{"formula": "Bi7Ta3O18", "sg": "P1, #1", "case": "tin substitutional on bismuth, 1a position (0.9, 0.7, 0.41), optimal growth conditions for forming this defect", "xc": "r²SCAN with HSE06 band edges", "formation energy with Fermi level in mid gap [eV]": 1.55}
{"formula": "Cu2CdSiSe3S", "sg": "Cm, #8", "case": "hydrogen at an interstitial site, Δμ at the growth limit of lowest defect ΔH_f", "xc": "r²SCAN with HSE06 band edges", "formation energy with Fermi level in mid gap [eV]": 1.83}